Computed values

Q: What does r²SCAN+D3(BJ) give for Sc5InGaN7 [R3m, rhombohedral] (remark: doubtful: it includes the strain energy of another functional's geometry)?
A: The heat of formation is -1.6 eV atom⁻¹.

Q: What does r²SCAN+D3(BJ)-ATM give for Sc2InAl2N5 [C2/m] (remark: doubtful: it includes the strain energy of another functional's geometry)?
A: The heat of formation is -1.4 eV atom⁻¹.

Q: What does hybrid DFT (HSE06) give for VNi [P4/mmm, tetragonal]?
A: The heat of formation is -0.1 eV atom⁻¹.

Task: estimate the r²SCAN+rVV10 result for NaAgPtBr6 [P312, trigonal].
Answer: heat of formation -0.8 eV atom⁻¹

Task: estimate the optB88-vdW result for BaAu2 [P6/mmm, hexagonal].
Answer: heat of formation -0.8 eV atom⁻¹

Q: What does SevenNet-0 (machine-learned potential) give for LaHTe2 [P21/m] (remark: doubtful: it relaxed to a cell whose proportions differ from the given one's by over 8%)?
A: The heat of formation is -0.9 eV atom⁻¹.

Task: estimate the rMS-RPBEl result for KNaTeCl6 [P312, trigonal].
Answer: heat of formation -1.2 eV atom⁻¹

Task: estimate the hybrid DFT (HSE06) result for ordered Mg0.25Hg0.75Se0.5Te0.5 [Cmm2, orthorhombic] (remark: doubtful: it includes the strain energy of another functional's geometry).
Answer: heat of formation -0.5 eV atom⁻¹

Q: What does PET-OMat-S (machine-learned potential) give for Ga2Al2PBi3 [Amm2, orthorhombic]?
A: The heat of formation is 0.0 eV atom⁻¹.

Task: estimate the DFT (LDA) result for InB2P2Sb [P3m1, trigonal].
Answer: heat of formation 0.2 eV atom⁻¹

Q: What does PET-OMAD-S (machine-learned potential) give for Rb3AuCl2 [Immm, orthorhombic]?
A: The heat of formation is -1.3 eV atom⁻¹.

Task: estimate the DFT (PBEsol) result for Zn2LaInSi [I4mm, tetragonal].
Answer: heat of formation -0.4 eV atom⁻¹

Task: estimate the PET-OMat-S (machine-learned potential) result for BaCd4La [F-43m, cubic].
Answer: heat of formation -0.3 eV atom⁻¹

Task: estimate the DFT (PBEsol) result for ordered Cs0.5K0.25Rb0.25AuSe [Imm2, orthorhombic].
Answer: heat of formation -0.7 eV atom⁻¹

Q: What does hybrid DFT (HSE06) give for Zn2Ge2Bi3As [C2, monoclinic]?
A: The heat of formation is 0.0 eV atom⁻¹.

Q: What does DFT (r2SCAN) give for Li3Rh6Si2Ge [Immm, orthorhombic]?
A: The heat of formation is -0.8 eV atom⁻¹.